compound	symmetry	system	theory	result
NbPdGe(001)	Pnma	-	r²SCAN	work function 4.29 eV
ScInTe2	R-3m	neutral vacant Te site (Va_Te)	r2SCAN+rVV10	change of the net moment by a vacancy 0.00 μB